{"compound": "methylated amorphous SiO2 (a model of SiOCH), with 2.8 Si-CH3 and 1.4 OH per nm², carrying the product of O-H* + Ru(EtCp)(dmpd) → O-Ru(EtCp)* + Hdmpd", "system": "H2 adsorbed, 1.45 nm² cell, gas at 10 Pa", "method": "transition-state theory on HSE06-D3(BJ)//r2SCAN+rVV10", "remark": "not checked against measurements; one patch of a glass that a learned potential made; the precursor's own reaction is doubtful; the slab may have a lower form", "lg θ_eq for molecular adsorption at 250 °C, with no reactions considered": -5.9}